r2SCAN+rVV10 run on Ba2TiSe4 (P21/m) finished: 1D u_rms(Ba) at 0 K = 0.043 Å, 1D u_rms(Ti) at 0 K = 0.044 Å, 1D u_rms(Se) at 0 K = 0.049 Å
r2SCAN meta-GGA run on Cu4HfSe4 (I-42m) finished: maximum thickness-shear-mode (TSM) coupling coefficient k² = 0.1 %, maximum clamped-film piezoelectric constant e31,f = 0.10 C/m², highest piezoelectric harvester figure of merit = 0.12 GPa
HSE06 + SOC run on Sr3Ca3As4P2 (P-62m) finished: ni(300 K) = 3.4e+13 cm⁻³, ni(600 K) = 5.9e+16 cm⁻³, ni(900 K) = 1e+18 cm⁻³
r2SCAN meta-GGA run on Ti4GeSi3 (P21/m) finished: phonon band center = 274 1/cm, equivalent Debye temperature for the first phonon frequency moment = 526 K, largest gap in the phonon spectrum = 16 1/cm, zero-point energy (ZPE) = 51.0 meV per atom, specific heat capacity at constant volume cV (T = 298 K) = 0.491 J/(g K)
r2SCAN meta-GGA run on CaPd(BO3)2 (R-3), at 600 kelvin finished: percentage ratio of third-order to harmonic forces under classical thermal sampling = 19, % of heat-carrying phonon scattering from 4ph processes = 10, coherences' conductivity κC as a percentage of total lattice thermal conductivity = 6
r2SCAN + SOC run on IrAsP (P21/c) (remark: The undoped crystal's own electrons and holes change the coefficient by 10 μV/K or more up to 10¹⁸ per cm³ at 900 K, and the second set's often at heavier doping and lower temperature too. Those values hang on the gap, and on giving electrons and holes the same relaxation time. r2SCAN usually makes a gap too narrow. HSE06 gives these bands a gap of 1.30 eV) finished: undoped conductivity σ divided by scattering time τ at 600 K = 0.00084 ×10¹⁸ per Ω m s, undoped conductivity σ divided by scattering time τ at 900 K = 0.031 ×10¹⁸ per Ω m s
r2SCAN meta-GGA run on Rb2NbF6 (P-3m1) finished: √⟨u_c²⟩ of Rb at 298 K = 0.134 Å, u_rms of Rb perpendicular to c at 298 K = 0.140 Å, √⟨u_c²⟩ of Nb at 298 K = 0.116 Å, u_rms of Nb perpendicular to c at 298 K = 0.105 Å, √⟨u_c²⟩ of F at 298 K = 0.155 Å, u_rms of F perpendicular to c at 298 K = 0.169 Å
r2SCAN+rVV10 run on cadmium hydroxychloride (Cd(OH)Cl) (P63mc) finished: Cd-projected mean phonon frequency = 108 1/cm, O-projected mean phonon frequency = 406 1/cm, H-projected mean phonon frequency = 1649 1/cm, Cl-projected mean phonon frequency = 162 1/cm
r2SCAN+U run on BaV4O9 (P2/c) finished: highest phonon frequency ω_max = 1005 1/cm, frequency of the highest longitudinal optical (LO) mode at the Γ point = 1000 1/cm, phonon band center = 385 1/cm, equivalent Debye temperature for the first phonon frequency moment = 738 K, largest gap in the phonon spectrum = 180 1/cm, zero-point energy (ZPE) = 71.5 meV per atom
r2SCAN meta-GGA run on Ca2ZrF8 (I-42m) (remark: signs depend on the cell's orientation) finished: NLO coefficient d14 = 0.05 pm/V
HSE06 + SOC run on vysotskite (PdS) (P42/m) finished: ni(600 K) = 2.4e+16 cm⁻³, ni(900 K) = 7.9e+17 cm⁻³
r2SCAN+U run on Ba2MnGe2O7 (P-421m) finished: 1D u_rms(Ba) at 298 K = 0.096 Å, 1D u_rms(Mn) at 298 K = 0.093 Å, 1D u_rms(Ge) at 298 K = 0.080 Å, 1D u_rms(O) at 298 K = 0.109 Å